DFT results

We ran r2SCAN on tetragonal AgGa2LiTe4 (#82) and found that its calculated largest energy gap near the Fermi level is 1.466 eV and its calculated energy of the lowest unoccupied state relative to the highest occupied state is 1.466 eV.

We ran vdW-DF-cx on the (100) surface of AuCuIn4 (I422) (13.6 Å film) (remark: doubtful: it includes the strain energy of another functional's geometry) and found that its E_surf is 0.9 J/m2.

When the neutral magnesium self-interstitial (Mg_i) in trigonal AsIMg2 (#156) (36 atoms per supercell, pure elements as reference) is calculated with LDA (remark: doubtful: it includes the strain energy of another functional's geometry), the E_form is 2.1 eV.

When substitutional germanium on the aluminum site (GeAl) in rhombohedral AlBe2GaIr4 (#166) (on 1 of 4 sublattice sites) is calculated with LDA (remark: doubtful: it includes the strain energy of another functional's geometry), the energy of substitution is 1.0 eV.

When orthorhombic Pb2SSe2Sn (#42) is calculated with LAK, the calculated band gap E_g is 0.4 eV.

We ran PBEsol on monoclinic AsLi6O8P (#6) and found that its VRH shear modulus G is 39.30 GPa, its E_Hill is 99.61 GPa, its largest normal-mode wavenumber at the simulation cell's Brillouin-zone center is 996.4 cm-1, its ΔH_mix relative to Li3PO4 (Pmn21) and Li3AsO4 (Pmn21) is 2.033 meV/atom, its Poisson's ratio (Voigt–Reuss–Hill average) is 0.267 and its polycrystalline longitudinal sound velocity is 6.599 km/s.

When the (11-20) surface of SrGa2H2 (P-3m1) (8.9 Å film) is calculated with WC (remark: doubtful: it includes the strain energy of another functional's geometry), the E_surf is 1.1 J/m2.

When the rhombohedral CIn2S (11-20) surface (#160) (7.7 Å thick layer) is calculated with PBE, the average nearest-neighbour interatomic distance is 2.259 Å, the z_max − z_min of the slab's atomic positions is 6.101 Å and the minimum interatomic distance is 2.128 Å.

We ran optB88-vdW on an ultrathin sheet of monoclinic ordered WSe1.5S0.5 (#8) (N = 2 layers) (remark: doubtful) and found that its CBM effective mass is 0.53 m₀.

When the cubic ordered K0.5Rb0.5Au (110) surface (#225) (11.6 Å thick layer) is calculated with PBE, the CBM depth below vacuum is 2.7 eV.

We ran PET-OMAD-S+D3(BJ) (machine-learned potential) on In6Sb3PAs2 (P3m1) and found that its volume per atom is 30 Å3/atom.

When a neutral Nb vacancy (site 2 of 2) in HfTaNb2N4 (P3m1) (32-atom cell, from the pure elements) is calculated with r2SCAN, the E_form is 2.8 eV.

When a sheet of rhombohedral graphite (C) (R-3m) (4 layers) is calculated with LDA, the energy of cleavage is 0.1 J/m2.

We ran PBEsol on the NiAs-type CrTe (10-10) surface (#194) (10.5 Å thick layer) and found that its average nearest-neighbour interatomic distance is 2.772 Å, its z_max − z_min of the slab's atomic positions is 9.411 Å and its minimum interatomic distance is 2.760 Å.

We ran PBE on monoclinic Al2Ga2NP3 (#6) and found that its volume per atom is 18 Å3/atom.

When rhombohedral ordered Mg0.5Zn0.5Se (#166) is calculated with r²SCAN+rVV10 (remark: doubtful: it includes the strain energy of another functional's geometry), the formation energy from the elements is -1.0 eV per atom.

When monoclinic ordered Si0.5Ge2.5N4 (#6) is calculated with PBE, the a-axis lattice constant is 8.021 Å, the unit cell dimension b is 3.075 Å and the c-axis length is 8.036 Å.

We ran PBE on InGaPSb (R3m) and found that its density of states within about 0.2 eV of the Fermi energy is 0.146 states/eV per atom.

We ran PBE0@PBE on the monoclinic Cd2MgTe4Zn (010) surface (#8) (6.9 Å thick layer) and found that its calculated band gap E_g is 3.1 eV.

When the trigonal CGa2O (11-20) surface (#156) (6.6 Å thick layer) is calculated with WC (remark: doubtful: it includes the strain energy of another functional's geometry), the E_surf is 1.3 J/m2.

When the scheelite-type MoO4Pb (001) surface (6.0 Å thick layer) is calculated with r2SCAN, the CBM depth below vacuum is 3.9 eV.

We ran LDA on the tetragonal B2HfTa (110) surface (#123) (4.7 Å thick layer) and found that its density of states within about 0.2 eV of the Fermi energy is 0.555 states/eV per atom.

When a neutral magnesium-on-zinc antisite (MgZn) (site 1 of 2) in monoclinic CdMgS4Zn2 (#6) (supercell size: 32 atoms) is calculated with PBE, the calculated largest energy gap near the Fermi level is 2.014 eV and the calculated energy of the lowest unoccupied state relative to the highest occupied state is 2.014 eV.

We ran LDA on an ultrathin sheet of trigonal SSeSn (#156) (N = 2 layers) and found that its E_vac − E_VBM is 6.4 eV.